DFT results

## Cu in Fm-3m, free-standing 2.32 nm thick (100) film, 13 atomic layers, 300 K, current along [011]
RPBE on rescaled r2SCAN geometries results
remark: not checked against measurements
ballistic conductance per width: 33.9 G₀/nm
ballistic conductance per cross-sectional area: 1.10 ×10¹⁵ S/m²
ratio to the bulk's ballistic conductance per area: 0.984
ratio to the bulk's conductivity (at the same constant relaxation time): 0.944